Calculated properties

According to PET-OMat-S (machine-learned potential), PdRhIn2 (space group Fm-3m, no. 225) (remark: without LO-TO splitting) has a maximum zone-center phonon frequency (no LO-TO splitting) of 146 cm^-1.
According to DFT (r2SCAN), Pd5AlGe (space group P4/mmm, no. 123) has a calculated energy gap of 0.00 eV.